compound & case & functional & remark & theoretical occupied–unoccupied gap of the doped cell on the sampled k-grid [eV] \\
\hline
Br-doped 2H-MoTe2 (P63/mmc) with 2.08% of Te sites substituted (5.4×10²⁰ cm⁻³) & bulk layered host, neutral dopants in periodic supercell geometry, lattice held at undoped r2SCAN+rVV10 values, site sym. m, w/o SOC & r2SCAN on r2SCAN+rVV10 geometries & not checked against measurements; another form is close in energy, and other methods may prefer it; other states lie between the host-like edges & 0.168 \\
GaAlAs2 (P-4m2) with O on 6.25% of the As sites (1.4×10²¹ cm⁻³) & ordered alloy, periodic array of neutral dopants, at the undoped r2SCAN lattice, site symmetry mm2, no spin-orbit coupling & TASK on r2SCAN geometries & not checked against measurements; another form is close in energy, and other methods may prefer it & 0.476 \\